First-principles data

amorphous SiO2 surface with an OH density of 4.1 nm⁻², reaction Mo(CO)6 → Mo(CO)5* + CO at a full inhibitor layer of 2,2,6,6-tetramethyl-3,5-heptanedione (enol) (bound by Hthd + OH* → C11H19O2* + H2O; 1.4 per nm²), less one molecule per cell,, 1.45 nm² supercell / HSE06-D3(BJ)//r2SCAN+rVV10 (remark: not checked against measurements; from a constrained structure, not a true saddle; one patch of a glass that a learned potential made; the slab has a lower form) / transition-state energy (relative to the separated reactants): 0.60 eV / activation barrier (from the adsorbed state): 1.52 eV / shift of the transition-state energy by the inhibitor (inhibited less uninhibited surface, each at its best site): 0.35 eV
clean Mo(110), reaction MoCl5 → MoCl4* + Cl* at a full inhibitor layer of butylphosphonic acid (bound by BuPO3H2 → PC4H10O3* + ½ H2; 5.9 per nm²), less one molecule per cell,, 1.54 nm² supercell / r2SCAN+rVV10 (remark: not checked against measurements; an unconfirmed saddle; the inhibitors move aside, over an unknown barrier; the reference layer relaxed to a lower form) / transition-state energy (relative to the separated reactants): -0.94 eV
NH2/NH-terminated amorphous Si3N4 (4.3 NH2/nm², 4.3 NH/nm²), reaction N-H* + Mo(NMe2)4 → N-Mo(NMe2)3* + HNMe2 (Mo(NMe2)4 = tetrakis(dimethylamido)molybdenum), 1.16 nm² supercell / HSE06-D3(BJ)//r2SCAN+rVV10 (remark: r2SCAN+rVV10 missed its lab check on barriers; its edge-sharing tetrahedra may be unusually reactive; one patch of a glass that a learned potential made; the slab has a lower form) / transition-state energy (relative to the separated reactants): -0.20 eV
amorphous HfO2 surface with an OH density of 6.7 nm⁻², reaction O-H* + HfCp2Cl2 → O-Hf(C5H5)2Cl* + HCl (HfCp2Cl2 = dichlorobis(cyclopentadienyl)hafnium) at a full inhibitor layer of (dimethylamino)trimethylsilane (bound by SiMe3(NMe2) + H* → SiC3H9* + C2H7N; 2.5 per nm²), 1.19 nm² supercell / HSE06-D3(BJ)//r2SCAN+rVV10 (remark: not checked against measurements; one patch of a glass that a learned potential made) / transition-state energy (relative to the separated reactants): 1.02 eV / activation barrier (from the adsorbed state): 1.97 eV / shift of the transition-state energy by the inhibitor (inhibited less uninhibited surface, each at its best site): 1.82 eV / reaction energy (from the separated reactants to the separated products): 1.72 eV
clean W(110), reaction HfCp(OMe)3 → C8H13HfO3* + H* (by C-H scission; HfCp(OMe)3 = (cyclopentadienyl)trimethoxohafnium) at a full inhibitor layer of bis(dimethylamino)dimethylsilane (bound by SiMe2(NMe2)2 → SiC4H12N* + C2H6N*; 1.3 per nm²), less one molecule per cell,, 1.48 nm² supercell / rev-vdW-DF2//r2SCAN+rVV10 (remark: not checked against measurements) / transition-state energy (relative to the separated reactants): -2.18 eV / activation barrier (from the adsorbed state): 0.09 eV / shift of the transition-state energy by the inhibitor (inhibited less uninhibited surface, each at its best site): 0.49 eV / reaction energy (from the separated reactants to the adsorbed products): -3.23 eV
clean Co(0001), reaction CoCp2 → C10H9Co* + H* (by C-H scission; CoCp2 = bis(cyclopentadienyl)cobalt) at a full inhibitor layer of bis(dimethylamino)dimethylsilane (bound by SiMe2(NMe2)2 → SiC6H17N2* + ½ H2; 0.7 per nm²), 1.47 nm² supercell / r2SCAN+rVV10 (remark: not checked against measurements; its electronic state is in doubt) / transition-state energy (relative to the separated reactants): -0.88 eV / activation barrier (from the adsorbed state): 0.14 eV / shift of the transition-state energy by the inhibitor (inhibited less uninhibited surface, each at its best site): 0.12 eV
non-crystalline Ta2O5, reaction Ta-O + H2 → Ta-H + H-O of one molecule with one Ta-O bond, single reaction site chosen for low ETS and low E_product, 1.98 Å bond, first shell of attacked Ta: 5 O, of leaving O: 2 Ta, θ(Ta–O–Ta) = 105° / PBE0-D3(BJ) on r2SCAN+rVV10 geometries (remark: barely checked against measurements; a learned potential made the glass; other bonds change too; probably about 0.2 eV too low, to judge by coupled cluster on molecules; the search is unsure in glasses with a metal; reducing the cations instead may be far more favourable; the attacked bond doesn't fully break) / transition-state energy (relative to the free gas and the empty glass): 0.65 eV / activation barrier (from the molecule's lowest state beside the bond): 0.76 eV
amorphous Al2O3 surface with an OH density of 7.2 nm⁻², reaction O-H* + Ru(EtCp)2 → O-Ru(EtCp)* + EtCpH (Ru(EtCp)2 = bis(ethylcyclopentadienyl)ruthenium) at a full inhibitor layer of aniline (bound by aniline + OH* → C6H6N* + H2O; 4.5 per nm²), less one molecule per cell,, 1.11 nm² supercell / rev-vdW-DF2//r2SCAN+rVV10 (remark: not checked against measurements; a surface atom is drawn up, over an unknown barrier; from a constrained structure, not a true saddle; one patch of a glass that a learned potential made; the slab has a lower form) / transition-state energy (relative to the separated reactants): 3.91 eV / shift of the transition-state energy by the inhibitor (inhibited less uninhibited surface, each at its best site): 2.97 eV
bare Cu(111), reaction HfCp(NMe2)3 → Hf(C5H5)(NMe2)2* + NMe2* (HfCp(NMe2)3 = (cyclopentadienyl)tris(dimethylamido)hafnium) at a full inhibitor layer of benzenethiol (bound by PhSH → C6H5S* + ½ H2; 5.4 per nm²), less one molecule per cell,, 1.48 nm² cell / rev-vdW-DF2//r2SCAN+rVV10 (remark: not checked against measurements; a surface atom is drawn up, over an unknown barrier; from a constrained structure, not a true saddle; the inhibitors move aside, over an unknown barrier) / transition-state energy (relative to the separated reactants): 3.05 eV / activation barrier (from the adsorbed state): 3.63 eV / shift of the transition-state energy by the inhibitor (inhibited less uninhibited surface, each at its best site): 3.24 eV
4H-SiC(000-1) with single-bilayer steps and hydrogen passivation everywhere but the reaction site, reaction SiH3CH3(g) → SiH2CH3* + H* (dissociative adsorption) at two neighbouring atoms of a step's edge (bare Si and bare Si), 2.62 nm² surface cell / r2SCAN+rVV10 (remark: this method missed its lab check on barriers; a barrierless path may exist; a spin crossing wasn't calculated; a structure isn't fully relaxed; its electronic state is in doubt) / transition-state energy (relative to the separated reactants): -0.19 eV
Si27C18O45H54 model of organosilicate glass (SiCOH) with a methyl-to-silicon ratio of 2:3, reaction Si-O + HCl → Si-Cl + H-O of one molecule with one Si-O bond, at one 1.64 Å bond selected for a low product energy, attacked Si coordinated by 3 O and 1 C, leaving O by 2 Si, Si–O–Si angle 140° / PBE0-D3(BJ) on r2SCAN+rVV10 geometries (remark: barely checked against measurements; the glass is a bond-switching model; probably about 0.2 eV too low, to judge by coupled cluster on molecules) / transition-state energy (relative to the free gas and the empty glass): 1.00 eV / activation barrier (from the molecule's lowest state beside the bond): 1.20 eV
pristine (100) surface of TiN, reaction MoO2Br2 → MoO2Br* + Br* at a full inhibitor layer of bis(dimethylamino)dimethylsilane (bound by SiMe2(NMe2)2 → SiC4H12N* + C2H6N*; 1.1 per nm²), 1.78 nm² supercell / rev-vdW-DF2//r2SCAN+rVV10 (remark: not checked against measurements; from a constrained structure, not a true saddle) / transition-state energy (relative to the separated reactants): -3.08 eV / activation barrier (from the adsorbed state): 0.30 eV / shift of the transition-state energy by the inhibitor (inhibited less uninhibited surface, each at its best site): 0.40 eV
a-SiCN:H with 39 at.% H (modeled as Si36N22C28H54), reaction Si-C + HCl → Si-Cl + H-C of one molecule with one Si-C bond, at one 1.89 Å bond picked for a low transition state and for a low product, with the attacked Si bonded to 1 H, 1 N and 2 C, and the leaving C to 1 H and 3 Si at angles of 90°, 110° and 146° to the bond / PBE0-D3(BJ) on r2SCAN+rVV10 geometries (remark: barely checked against measurements; the glass is a bond-switching model; probably about 0.2 eV too low, to judge by coupled cluster on molecules; the highest of 2 saddles) / transition-state energy (relative to the free gas and the empty glass): 0.45 eV / activation barrier (from the molecule's lowest state beside the bond): 0.90 eV
clean Ru(0001), reaction [C2H5O]* + HfI4 → I* + [C2H5O]HfI3 at a full inhibitor layer of ethanol (bound by EtOH → C2H5O* + ½ H2; 5.7 per nm²), less one molecule per cell,, 1.57 nm² supercell / r2SCAN+rVV10 (remark: not checked against measurements; a lower path may exist; from a constrained structure, not a true saddle; the top may be a constrained point on the way into the layer) / transition-state energy (relative to the separated reactants): -0.17 eV
SiN:H (amorphous, H content 20 at.%, model Si44N62H26), reaction Si-H + HF → Si-F + H2 of one molecule with one Si-H bond, one 1.49 Å bond chosen for a low-energy final state, first coordination shell 1 H + 3 N around the attacked Si and 1 Si around the leaving H / PBE0-D3(BJ) on r2SCAN+rVV10 geometries (remark: barely checked against measurements; the glass is a bond-switching model; probably about 0.2 eV too low, to judge by coupled cluster on molecules) / transition-state energy (relative to the free gas and the empty glass): 1.04 eV / activation barrier (from the molecule's lowest state beside the bond): 1.11 eV
a-SiCN:H with 21 at.% H (modeled as Si46N32C26H28), reaction Si-C + HF → Si-F + H-C of one molecule with one Si-C bond, typical-bond average, N = 3 / rev-vdW-DF2 on r2SCAN+rVV10 geometries (remark: barely checked against measurements; the glass is a bond-switching model; this glass's gap and easiest reactions may be those of defects; probably about 0.2 eV too low, to judge by coupled cluster on molecules; many such bonds gave no path) / transition-state energy (relative to the free gas and the empty glass): 1.05 eV / activation barrier (from the molecule's lowest state beside the bond): 1.13 eV
amorphous Al2SiO5, reaction Si-O + H2O → Si-OH + H-O of one molecule with one Si-O bond, lowest found in a search over such bonds / rev-vdW-DF2 on r2SCAN+rVV10 geometries (remark: barely checked against measurements; a learned potential made the glass; probably about 0.2 eV too low, to judge by coupled cluster on molecules; the search is unsure in glasses with a metal; the attacked bond doesn't fully break) / transition-state energy (relative to the free gas and the empty glass): -0.13 eV